Simulation summary

(11-20) AlCo3 surface (P-6m2, No. 187), 3.8 Å film by WC => calculated band gap 0.00 eV
Cu (C2/m) by HSE06 => electronic density of states near the Fermi level (within about 0.4 eV) 0.223 states/eV per atom
AlAu2Ba6 (Fmmm, No. 69) by HISS => calculated band gap 0.00 eV
D0c AlPt3, Ga_Al, 1 in 8 by HSE06 => substitution energy 0.99 eV